Simulation summary

Mg1 O6 W1 Zn2 (R3)
functional: hybrid DFT (HSE06)
enthalpy of formation: -2.0 eV per atom

Hf2 N4 V1 Zr1 (Pmmm), in the Hf2ZrTiN4 lattice
functional: PBEsol+DMFT
largest long-lived d-shell local moment in the paramagnetic state: 2.174 μ_B
largest unscreened (instantaneous) d-shell local moment: 2.547 μ_B

Cr1 F6 Rb1 (R-3), (0001)-plane biaxial strain: -2.4%
functional: DFT (r2SCAN)
strain along the (0001) plane normal: 1.034 %

Pt1 Ru1 (P-6m2)
functional: LAK
mean density of states in a window of roughly ±0.2 eV centred on EF: 1.395 states/eV per atom
average band velocity magnitude at EF: 3.524 10⁵ m/s
Drude plasma energy ħω_p averaged over directions: 6.419 eV
intraband plasma energy for polarisation parallel to the basal plane: 6.543 eV
Drude ħω_p (c-axis component): 6.164 eV
orientation-averaged ρλ product: 5.636 10⁻¹⁶ Ω m²

face-centered cubic vanadium
functional: SCAN
mean density of states in a window of roughly ±0.2 eV centred on EF: 1.539 states/eV per atom
average band velocity magnitude at EF: 3.632 10⁵ m/s
energy relative to bcc: 246.2 meV/atom

Bi2 Sn1 Zn1 (I-42d)
functional: DFT (r2SCAN)
enthalpy of formation: 0.0 eV per atom

Bi2 Ca2 O2 Sr3 (P-4m2)
functional: hybrid DFT (HSE06)
cell volume per atom: 27 A^3/atom

HfZrTi2As2 (I4mm), at 5 GPa
functional: DFT (r2SCAN)
frequency of the lowest Γ-point optical mode (negative values denote imaginary frequencies): 108.3 cm^-1

Be2 F5 Rb1 (C2)
functional: HSE06+BSE
electron–hole binding energy of the lowest direct excitonic state: 1.952 eV
first bright exciton energy EX: 7.664 eV
refractive index at 589 nm including excitonic effects: 1.425
observed: Be2 F5 Rb1 (phase not stated): refractive index 1.332 (mean index)

Mo1 Ni3 (Pmmn)
functional: PBEsol+SOC
mean density of states in a window of roughly ±0.2 eV centred on EF: 0.783 states/eV per atom

Se3 Sn4 Te1 (R-3m), (0001)-plane biaxial strain: +1.5%
functional: DFT-PBEsol
strain along the (0001) plane normal: -1.605 %

C5 Si4 Ti1 (I-4)
functional: DFT (r2SCAN)
enthalpy of formation: -0.3 eV per atom

Ca3 Hf2 O7 (I4/mmm)
functional: hybrid DFT (HSE06)
cell volume per atom: 14 A^3/atom

F3 O4 P1 Sn3 (P1), in the Ge3PO4F3 lattice
functional: DFT (r2SCAN)
εs: 17

Ti2PtNiGe2 (R3m), +2% uniaxial strain along [0001], other dimensions held
functional: DFT (r2SCAN)
remark: doubtful
εs: 26

Cd1 Cs1 Na1 O2 (C2/m)
functional: DFT (r2SCAN)
cell volume per atom: 19 A^3/atom